First-principles data

According to r2SCAN+SOC, orthorhombic AlCrW in Pnma has a magneto-crystalline anisotropy energy density K_MCA of 1.11 MJ/m³ and a MAE of 0.30 meV per magnetic atom.